Calculated properties

Task: estimate the r²SCAN result for Pd3Pt3Zn2 intermetallic in Pmmm.
Answer: nearest neighbours (Pd–Pt) 2.74 Å and nearest neighbours (Pd–Zn) 2.74 Å

Q: What does r²SCAN give for BaPt4In4 intermetallic in P42/nmc?
A: The nearest neighbours (Pt–Pt) is 2.68 Å, the nearest neighbours (Pt–In) is 2.72 Å and the nearest neighbours (Ba–Pt) is 3.52 Å.

Task: estimate the r²SCAN result for barium gadolinium tantalum oxide in Fm-3m.
Answer: nearest neighbours (Ta–O) 1.99 Å, nearest neighbours (Gd–O) 2.27 Å and nearest neighbours (Ba–O) 3.02 Å

Task: estimate the r²SCAN result for V2Co3Al in Cmmm.
Answer: nearest neighbours (V–Co) 2.45 Å and nearest neighbours (Co–Al) 2.50 Å

Task: estimate the r²SCAN result for copper zinc silicide (Cu8Zn3Si) in P1.
Answer: nearest neighbours (Cu–Si) 2.48 Å, nearest neighbours (Cu–Zn) 2.50 Å and nearest neighbours (Cu–Cu) 2.52 Å

Task: estimate the r2SCAN+rVV10 result for La3CSb in P63/mmc.
Answer: nearest neighbours (La–C) 2.55 Å and nearest neighbours (La–Sb) 3.54 Å

Q: What does r²SCAN give for CaPdAuSn2 intermetallic in P4/nmm?
A: The nearest neighbours (Pd–Sn) is 2.59 Å, the nearest neighbours (Au–Sn) is 2.76 Å and the nearest neighbours (Ca–Sn) is 3.42 Å.

Task: estimate the r²SCAN result for BaGa2Sn6 intermetallic in P4/mmm.
Answer: nearest neighbours (Ga–Ga) 2.55 Å, nearest neighbours (Ga–Sn) 2.91 Å, nearest neighbours (Sn–Sn) 3.36 Å and nearest neighbours (Ba–Ga) 3.65 Å

Task: estimate the r²SCAN result for Zr2NbMn9 intermetallic in R-3m.
Answer: nearest neighbours (Mn–Mn) 2.50 Å, nearest neighbours (Zr–Mn) 2.90 Å and nearest neighbours (Nb–Mn) 2.98 Å

Task: estimate the r²SCAN result for yttrium cobalt phosphide (Y2CoP) in P21/m.
Answer: nearest neighbours (Co–P) 2.42 Å and nearest neighbours (Y–Co) 2.84 Å

Q: What does r2SCAN+U+rVV10 give for Ti2I3Br in Pmn21?
A: The nearest neighbours (Ti–Br) is 2.75 Å and the nearest neighbours (Ti–I) is 2.91 Å.

Task: estimate the r²SCAN result for Ti3Ni2Au in P-3m1.
Answer: nearest neighbours (Ti–Ni) 2.48 Å and nearest neighbours (Ti–Au) 2.71 Å